DFT results

1. N at the Cu(111)/TiN(111) coincidence interface with Ti-terminated TiN, substituting for Cu on the interface plane, one solute atom per 0.66 nm², matched at 4:3 surface cells, rotated by 30°, TiN strained by -2.4% and -2.4%: r2SCAN (remark: not checked against measurements; an idealized interface, with no sites tried inside the TiN) ΔE_seg from a bulk Cu interstitial site (negative = attractive) -1.60 eV